Computed values

Calculations on the P–Lu pair (neutral atoms, isolated) (lowest electronic state found, relative to the separated-atom limit) with scalar-relativistic PBE0 (remark: not checked against measurements) yield a pair potential V(r) at r = 1.2 Å of 48.24 eV, a pair potential V(r) at r = 1.3 Å of 30.81 eV, a pair potential V(r) at r = 1.4 Å of 19.79 eV, a pair potential V(r) at r = 1.5 Å of 12.50 eV, a pair potential V(r) at r = 1.6 Å of 7.370 eV and a pair potential V(r) at r = 1.8 Å of 1.064 eV. Calculations on an isolated pair of neutral H and Xe atoms (lowest electronic state found, relative to the separate atoms) with scalar-relativistic Hartree-Fock (remark: not checked against measurements) yield a pair potential V(r) at r = 2 Å of 1.049 eV, a pair potential V(r) at r = 2.2 Å of 0.658 eV, a pair potential V(r) at r = 2.4 Å of 0.406 eV, a pair potential V(r) at r = 2.6 Å of 0.246 eV and a pair potential V(r) at r = 2.8 Å of 0.146 eV. Calculations on the Ge–Lu pair (neutral atoms, isolated) (lowest electronic state found, relative to the separated-atom limit) with scalar-relativistic r2SCAN (remark: not checked against measurements) yield a pair potential V(r) at r = 0.35 Å of 7956.2 eV, a pair potential V(r) at r = 0.4 Å of 5361.9 eV, a pair potential V(r) at r = 0.45 Å of 3749.1 eV, a pair potential V(r) at r = 0.5 Å of 2692.5 eV, a pair potential V(r) at r = 0.6 Å of 1442.2 eV and a pair potential V(r) at r = 0.7 Å of 788.6 eV. With scalar-relativistic MP2, we obtain for the Sr–In pair (neutral atoms, isolated) (lowest electronic state found, relative to the separated-atom limit) (remark: not checked against measurements) a pair potential V(r) at r = 0.9 Å of 349.8 eV, a pair potential V(r) at r = 1 Å of 222.6 eV, a pair potential V(r) at r = 1.1 Å of 146.9 eV, a pair potential V(r) at r = 1.2 Å of 99.59 eV, a pair potential V(r) at r = 1.3 Å of 68.78 eV and a pair potential V(r) at r = 1.4 Å of 48.11 eV. Calculations on the Al–Zr pair (neutral atoms, isolated) (lowest electronic state found, relative to the separated-atom limit) with scalar-relativistic CCSD(T) (remark: not checked against measurements) yield a pair potential V(r) at r = 0.6 Å of 587.3 eV, a pair potential V(r) at r = 0.7 Å of 354.1 eV, a pair potential V(r) at r = 0.8 Å of 230.1 eV, a pair potential V(r) at r = 0.9 Å of 156.6 eV, a pair potential V(r) at r = 1 Å of 106.8 eV and a pair potential V(r) at r = 1.1 Å of 71.67 eV. Calculations on an isolated pair of neutral P and Pb atoms (lowest electronic state found, relative to the separate atoms) with scalar-relativistic CCSD(T) (remark: not checked against measurements; lacks spin-orbit coupling, which matters here) yield a pair potential V(r) at r = 1.6 Å of 10.12 eV, a pair potential V(r) at r = 1.8 Å of 2.376 eV, a pair potential V(r) at r = 2 Å of -0.911 eV and a pair potential V(r) at r = 2.2 Å of -2.046 eV. Calculations on the Si–Hg pair (neutral atoms, isolated) (lowest electronic state found, relative to the separated-atom limit) with scalar-relativistic MP2 (remark: not checked against measurements) yield a pair potential V(r) at r = 1.8 Å of 3.544 eV, a pair potential V(r) at r = 2 Å of 0.946 eV, a pair potential V(r) at r = 2.2 Å of -0.138 eV and a pair potential V(r) at r = 2.4 Å of -0.480 eV. Calculations on the Be–Cr pair (neutral atoms, isolated) (lowest electronic state found, relative to the separated-atom limit) with scalar-relativistic PBE0 (remark: not checked against measurements) yield a pair potential V(r) at r = 0.07 Å of 12036.9 eV, a pair potential V(r) at r = 0.1 Å of 7092.9 eV, a pair potential V(r) at r = 0.125 Å of 4985.5 eV, a pair potential V(r) at r = 0.15 Å of 3681.3 eV, a pair potential V(r) at r = 0.2 Å of 2177.1 eV and a pair potential V(r) at r = 0.25 Å of 1366.3 eV. With scalar-relativistic MP2, we obtain for the Ar–Au pair (neutral atoms, isolated) (lowest electronic state found, relative to the separated-atom limit) (remark: not checked against measurements) a pair potential V(r) at r = 2.8 Å of 0.104 eV and a pair potential V(r) at r = 3 Å of 0.028 eV. Calculations on an isolated pair of neutral Mg and Cl atoms (lowest electronic state found, relative to the separate atoms) with scalar-relativistic Hartree-Fock (remark: not checked against measurements) yield a pair potential V(r) at r = 0.9 Å of 82.92 eV, a pair potential V(r) at r = 1 Å of 58.02 eV, a pair potential V(r) at r = 1.1 Å of 40.93 eV, a pair potential V(r) at r = 1.2 Å of 28.15 eV, a pair potential V(r) at r = 1.3 Å of 18.40 eV and a pair potential V(r) at r = 1.4 Å of 11.24 eV. Calculations on the Ti–Tc pair (neutral atoms, isolated) (lowest electronic state found, relative to the separated-atom limit) with scalar-relativistic MP2 (remark: not checked against measurements; far from CCSD(T), as second order isn't enough) yield a pair potential V(r) at r = 1.2 Å of 27.58 eV and a pair potential V(r) at r = 1.3 Å of 11.56 eV. Calculations on the Br–Sr pair (neutral atoms, isolated) (lowest electronic state found, relative to the separated-atom limit) with scalar-relativistic PBE0 (remark: not checked against measurements) yield a pair potential V(r) at r = 0.3 Å of 8470.5 eV, a pair potential V(r) at r = 0.35 Å of 5728.4 eV, a pair potential V(r) at r = 0.4 Å of 3963.2 eV, a pair potential V(r) at r = 0.45 Å of 2850.6 eV, a pair potential V(r) at r = 0.5 Å of 2127.0 eV and a pair potential V(r) at r = 0.6 Å of 1149.9 eV. Calculations on the He–Zr pair (neutral atoms, isolated) (lowest electronic state found, relative to the separated-atom limit) with scalar-relativistic r2SCAN (remark: not checked against measurements; r2SCAN's free Zr atom has a configuration that isn't the lowest in CCSD(T)) yield a pair potential V(r) at r = 1.2 Å of 9.161 eV, a pair potential V(r) at r = 1.3 Å of 5.872 eV, a pair potential V(r) at r = 1.4 Å of 3.704 eV, a pair potential V(r) at r = 1.5 Å of 2.301 eV, a pair potential V(r) at r = 1.6 Å of 1.409 eV and a pair potential V(r) at r = 1.8 Å of 0.521 eV. With scalar-relativistic Hartree-Fock, we obtain for the Rh–I pair (neutral atoms, isolated) (lowest electronic state found, relative to the separated-atom limit) (remark: not checked against measurements) a pair potential V(r) at r = 0.35 Å of 8983.7 eV, a pair potential V(r) at r = 0.4 Å of 6213.5 eV, a pair potential V(r) at r = 0.45 Å of 4500.0 eV, a pair potential V(r) at r = 0.5 Å of 3353.4 eV, a pair potential V(r) at r = 0.6 Å of 1916.4 eV and a pair potential V(r) at r = 0.7 Å of 1109.3 eV. With scalar-relativistic PBE0, we obtain for the Pd–Cd pair (neutral atoms, isolated) (lowest electronic state found, relative to the separated-atom limit) (remark: not checked against measurements) a pair potential V(r) at r = 0.35 Å of 8600.3 eV, a pair potential V(r) at r = 0.4 Å of 5909.7 eV, a pair potential V(r) at r = 0.45 Å of 4247.8 eV, a pair potential V(r) at r = 0.5 Å of 3152.2 eV, a pair potential V(r) at r = 0.6 Å of 1799.1 eV and a pair potential V(r) at r = 0.7 Å of 1025.7 eV. With scalar-relativistic LDA, we obtain for the Si–Te pair (neutral atoms, isolated) (lowest electronic state found, relative to the separated-atom limit) (remark: not checked against measurements) a pair potential V(r) at r = 2 Å of -4.715 eV. With scalar-relativistic LDA, we obtain for the N–Tl pair (neutral atoms, isolated) (lowest electronic state found, relative to the separated-atom limit) (remark: not checked against measurements) a pair potential V(r) at r = 0.2 Å of 8907.7 eV, a pair potential V(r) at r = 0.25 Å of 5532.2 eV, a pair potential V(r) at r = 0.3 Å of 3601.2 eV, a pair potential V(r) at r = 0.35 Å of 2425.0 eV, a pair potential V(r) at r = 0.4 Å of 1695.2 eV and a pair potential V(r) at r = 0.45 Å of 1221.5 eV. With scalar-relativistic MP2, we obtain for the O–Pb pair (neutral atoms, isolated) (lowest electronic state found, relative to the separated-atom limit) (remark: not checked against measurements; lacks spin-orbit coupling, which matters here) a pair potential V(r) at r = 0.9 Å of 126.7 eV, a pair potential V(r) at r = 1 Å of 79.01 eV, a pair potential V(r) at r = 1.1 Å of 47.87 eV, a pair potential V(r) at r = 1.2 Å of 27.09 eV, a pair potential V(r) at r = 1.3 Å of 13.75 eV and a pair potential V(r) at r = 1.4 Å of 5.340 eV. Calculations on an isolated pair of neutral Kr and Hf atoms (lowest electronic state found, relative to the separate atoms) with scalar-relativistic LDA (remark: not checked against measurements; lacks spin-orbit coupling, which matters here) yield a pair potential V(r) at r = 1.1 Å of 138.7 eV, a pair potential V(r) at r = 1.2 Å of 92.04 eV, a pair potential V(r) at r = 1.3 Å of 61.34 eV, a pair potential V(r) at r = 1.4 Å of 41.32 eV, a pair potential V(r) at r = 1.5 Å of 28.00 eV and a pair potential V(r) at r = 1.6 Å of 19.01 eV. Calculations on the Ne–Ru pair (neutral atoms, isolated) (lowest electronic state found, relative to the separated-atom limit) with scalar-relativistic MP2 (remark: not checked against measurements) yield a pair potential V(r) at r = 2 Å of 1.281 eV, a pair potential V(r) at r = 2.2 Å of 0.658 eV, a pair potential V(r) at r = 2.4 Å of 0.356 eV, a pair potential V(r) at r = 2.6 Å of 0.196 eV, a pair potential V(r) at r = 2.8 Å of 0.107 eV and a pair potential V(r) at r = 3 Å of 0.056 eV. With scalar-relativistic PBE0, we obtain for the Be–Zr pair (neutral atoms, isolated) (lowest electronic state found, relative to the separated-atom limit) (remark: not checked against measurements) a pair potential V(r) at r = 0.35 Å of 994.6 eV, a pair potential V(r) at r = 0.4 Å of 708.4 eV, a pair potential V(r) at r = 0.45 Å of 514.1 eV, a pair potential V(r) at r = 0.5 Å of 381.1 eV, a pair potential V(r) at r = 0.6 Å of 222.3 eV and a pair potential V(r) at r = 0.7 Å of 137.3 eV. Calculations on the H–Te pair (neutral atoms, isolated) (lowest electronic state found, relative to the separated-atom limit) with scalar-relativistic CCSD(T) (remark: not checked against measurements) yield a pair potential V(r) at r = 0.05 Å of 9689.3 eV, a pair potential V(r) at r = 0.07 Å of 6046.8 eV, a pair potential V(r) at r = 0.1 Å of 3509.1 eV, a pair potential V(r) at r = 0.125 Å of 2426.9 eV, a pair potential V(r) at r = 0.15 Å of 1772.2 eV and a pair potential V(r) at r = 0.2 Å of 1058.7 eV. Calculations on the Si–Ag pair (neutral atoms, isolated) (lowest electronic state found, relative to the separated-atom limit) with scalar-relativistic r2SCAN (remark: not checked against measurements) yield a pair potential V(r) at r = 1.8 Å of 0.614 eV, a pair potential V(r) at r = 2 Å of -1.257 eV and a pair potential V(r) at r = 2.2 Å of -1.909 eV. With scalar-relativistic LDA, we obtain for the V–Bi pair (neutral atoms, isolated) (lowest electronic state found, relative to the separated-atom limit) (remark: not checked against measurements) a pair potential V(r) at r = 0.7 Å of 783.1 eV, a pair potential V(r) at r = 0.8 Å of 470.3 eV and a pair potential V(r) at r = 0.9 Å of 296.7 eV. Calculations on an isolated pair of neutral K and Te atoms (lowest electronic state found, relative to the separate atoms) with scalar-relativistic Hartree-Fock (remark: not checked against measurements) yield a pair potential V(r) at r = 2 Å of 5.840 eV, a pair potential V(r) at r = 2.2 Å of 2.535 eV, a pair potential V(r) at r = 2.4 Å of 0.673 eV and a pair potential V(r) at r = 2.6 Å of -0.330 eV. With scalar-relativistic MP2, we obtain for the Ru–Bi pair (neutral atoms, isolated) (lowest electronic state found, relative to the separated-atom limit) (remark: not checked against measurements; lacks spin-orbit coupling, which matters here; far from CCSD(T), as second order isn't enough) a pair potential V(r) at r = 2.2 Å of -3.046 eV. With scalar-relativistic r2SCAN, we obtain for the Cu–Sb pair (neutral atoms, isolated) (lowest electronic state found, relative to the separated-atom limit) (remark: not checked against measurements) a pair potential V(r) at r = 2.2 Å of -2.040 eV. With scalar-relativistic MP2, we obtain for the P–Rh pair (neutral atoms, isolated) (lowest electronic state found, relative to the separated-atom limit) (remark: not checked against measurements; far from CCSD(T), as second order isn't enough) a pair potential V(r) at r = 1.5 Å of 2.723 eV, a pair potential V(r) at r = 1.6 Å of -0.996 eV, a pair potential V(r) at r = 1.8 Å of -4.425 eV and a pair potential V(r) at r = 2 Å of -5.136 eV. With scalar-relativistic MP2, we obtain for the N–I pair (neutral atoms, isolated) (lowest electronic state found, relative to the separated-atom limit) (remark: not checked against measurements) a pair potential V(r) at r = 0.7 Å of 267.5 eV, a pair potential V(r) at r = 0.8 Å of 169.5 eV, a pair potential V(r) at r = 0.9 Å of 110.2 eV, a pair potential V(r) at r = 1 Å of 69.27 eV, a pair potential V(r) at r = 1.1 Å of 42.09 eV and a pair potential V(r) at r = 1.2 Å of 24.53 eV. Calculations on the Na–P pair (neutral atoms, isolated) (lowest electronic state found, relative to the separated-atom limit) with scalar-relativistic MP2 (remark: not checked against measurements) yield a pair potential V(r) at r = 0.35 Å of 1090.1 eV, a pair potential V(r) at r = 0.4 Å of 795.0 eV, a pair potential V(r) at r = 0.45 Å of 605.2 eV, a pair potential V(r) at r = 0.5 Å of 476.9 eV, a pair potential V(r) at r = 0.6 Å of 278.8 eV and a pair potential V(r) at r = 0.7 Å of 161.1 eV. Calculations on an isolated pair of neutral P and K atoms (lowest electronic state found, relative to the separate atoms) with scalar-relativistic ωB97M-V (remark: not checked against measurements) yield a pair potential V(r) at r = 1 Å of 82.94 eV, a pair potential V(r) at r = 1.1 Å of 53.33 eV, a pair potential V(r) at r = 1.2 Å of 34.43 eV, a pair potential V(r) at r = 1.3 Å of 22.46 eV, a pair potential V(r) at r = 1.4 Å of 14.87 eV and a pair potential V(r) at r = 1.5 Å of 10.00 eV. With scalar-relativistic r2SCAN, we obtain for an isolated pair of neutral K and Mo atoms (lowest electronic state found, relative to the separate atoms) (remark: not checked against measurements) a pair potential V(r) at r = 1.2 Å of 54.81 eV, a pair potential V(r) at r = 1.3 Å of 37.14 eV, a pair potential V(r) at r = 1.4 Å of 25.43 eV, a pair potential V(r) at r = 1.5 Å of 17.49 eV, a pair potential V(r) at r = 1.6 Å of 12.03 eV and a pair potential V(r) at r = 1.8 Å of 6.043 eV.